Simulation summary

Ba4O3 (space group P-43m) by DFT (r2SCAN) => Poisson's ratio (Hill) 0.369, polycrystalline longitudinal sound velocity 3.269 km s⁻¹, polycrystalline transverse sound velocity 1.488 km s⁻¹, θ_D^el 157.7 K
Sr6N2OF3(010) surface (space group C2/m), 5.6 Å film by DFT (PBEsol) => mean distance to the closest neighbouring atom 2.428 angstrom, slab thickness between the outermost nuclei 3.788 angstrom, shortest interatomic distance 2.347 angstrom
ScHf5C6 (space group C2/m), Zr substituting for Hf (site 1 of 3), 1 in 20 by HSE12s => density of states N(E) averaged over approximately E_F ± 0.4 eV 0.196 states/eV per atom
Y8SbTe4Se3 (space group R-3m), neutral Se vacancy, 32-atom cell by hybrid DFT (HSE06) => density of states N(E) averaged over approximately E_F ± 0.4 eV 0.438 states/eV per atom
Ti2Cr (space group I4/mmm), (101) surface, 8.7 Å film by r2SCAN+rVV10 => density of states N(E) averaged over approximately E_F ± 0.2 eV 1.480 states/eV per atom
CrV3(110) surface (space group P4/mmm), 8.2 Å film by DFT (PBEsol) => density of states N(E) averaged over approximately E_F ± 0.2 eV 1.248 states/eV per atom
Pt3ScLa2Si4 (space group P-4m2), neutral Pt self-interstitial, 30-atom cell, from the pure elements by hybrid DFT (HSE06) (remark: doubtful: it includes the strain energy of another functional's geometry) => defect formation enthalpy ΔH_f 0.80 eV
Pt3Ti4ZrSi8 (space group Pm), Pd incorporated on the Pt sublattice (site 2 of 3), 1 in 6 by r2SCAN+rVV10 => density of states N(E) averaged over approximately E_F ± 0.4 eV 0.485 states/eV per atom
BiNa2SbTe4 (space group P2/m), neutral Bi monovacancy, 32-atom cell by DFT (r2SCAN) => mean radial displacement of the defect's first coordination shell (positive outward) 0.017 angstrom, largest displacement of a host atom 0.146 angstrom
ZnPtBa (space group P63/mmc), neutral Zn-on-Pt antisite defect, 36-atom cell by DFT (PBEsol) => density of states N(E) averaged over approximately E_F ± 0.4 eV 0.480 states/eV per atom
BiSn2Ga (space group I-42d) by DFT (r2SCAN) => bulk elastic modulus 42 GPa
HgSrAs2O7 (space group P-1), S incorporated on the O sublattice (site 3 of 7), 7.14% S by hybrid DFT (HSE06) => calculated largest energy gap near the Fermi level 2.725 eV, calculated occupied-unoccupied gap 2.725 eV
AlInAsSb (space group Pmn21) by r2SCAN+D4 => calculated largest energy gap near the Fermi level 0.781 eV, calculated occupied-unoccupied gap 0.781 eV
Al3Rh2Nb (space group P4/mmm) by DFT (r2SCAN) => formation enthalpy -0.89 eV/atom
AlScGe (space group P4/nmm) by DFT (r2SCAN) => density of states N(E) averaged over approximately E_F ± 0.2 eV 0.484 states/eV per atom
Cu3MgBa2Sb4 (space group C222), Pt incorporated on the Cu sublattice (4-fold site), 1 in 9 by PET-MAD-S 1.6 (machine-learned potential) => substitution energy -0.59 eV
Cr2ReO6(100) surface (space group P42/mnm), 9.0 Å film by r2SCAN+rVV10 => workfunction 5.78 eV
TaTlRa2O6(110) surface (space group Fm-3m), 6.0 Å film by HSE12s => calculated bandgap 2.03 eV
Al8NP7 (space group P-4m2), neutral P-on-N antisite defect, 64-atom cell, from the pure elements by DFT (LDA) (remark: doubtful: it includes the strain energy of another functional's geometry) => defect formation enthalpy ΔH_f 0.90 eV
IrNb (space group P4/mmm), Na incorporated on the Ir sublattice, 1 in 16 by DFT (r2SCAN) => substitution energy 3.38 eV
Cd2OS(010) surface (space group Cm), 5.8 Å film by hybrid DFT (HSE06) => IP 6.32 eV
omega-Ti, substitutional Pb atom (14-fold site), 1 in 36 by r2SCAN+SOC (remark: doubtful: the average over energy may be far from the value at the Fermi level itself, and can even change the other way) => density of states N(E) averaged over approximately E_F ± 0.4 eV 1.039 states/eV per atom
CuTiO3 (space group P-1), neutral Ti vacancy, 30-atom cell by DFT (r2SCAN) => calculated occupied-unoccupied gap 0.099 eV
YSrSe2F(100) surface (space group P4/nmm), 10.1 Å film by DFT (PBEsol) => mean distance to the closest neighbouring atom 2.567 angstrom, slab thickness between the outermost nuclei 8.702 angstrom, shortest interatomic distance 2.316 angstrom